{"compound": "Co2GeS4", "space_group": "I-4", "method": "r2SCAN", "volume [Å³/atom]": 19.8}
{"compound": "V3Fe5Zn2", "space_group": "Pmma", "method": "r2SCAN", "magnetic moment per atom [μ_B/atom]": 0.00}
{"compound": "Ti2Ge", "space_group": "P63/mmc", "method": "r2SCAN", "volume [Å³/atom]": 15.6}
{"compound": "BaHg₂As₂O₈", "space_group": "C2/m", "method": "r2SCAN", "E_form [eV per atom]": -1.45}
{"compound": "Ni₅Ca₆LiN₆", "space_group": "P2/m", "method": "PBEsol", "G-modulus [GPa]": 53, "elastic modulus (E) [GPa]": 137}
{"compound": "Ta₃Sc", "space_group": "P4/nmm", "method": "r2SCAN", "E_form [eV per atom]": 0.03}
{"compound": "RuCoSr₆Si", "space_group": "Cmcm", "method": "r2SCAN", "E_form [eV per atom]": -0.11}
{"compound": "Pd₄Co₁₂N₃", "space_group": "I4/mmm", "method": "r2SCAN", "highest magnetic moment on any atom [Bohr magnetons]": 2.16, "magnetisation μ_0M [T]": 1.28, "spin polarization ratio at the Fermi energy (absolute value) [%]": 72, "energy of the lowest non-ferromagnetic order relative to the ferromagnetic state [meV per magnetic atom]": 20}